First-principles data

| Formula | Case | Method | Remark | Shortest bond length Ag-Ag [Å] | Longest bond length Ag-Ag [Å] | Bond length Ag-N (to the adsorbate) [Å] |
|---|---|---|---|---|---|---|
| bare Ag(111) slab | surface Ag atom (bonded to 9 Ag, and to N of the adsorbate; level with the adsorbate-free surface's top heavy atom; one of 2 alike) beside the adsorbed product of the step N2H4 → NHNH2* + H* (N2H4 dissociates at a bond to H), coverage 0.87 per nm² | r2SCAN+rVV10 | the product may have lower forms | 2.81 | 3.09 | 2.33 |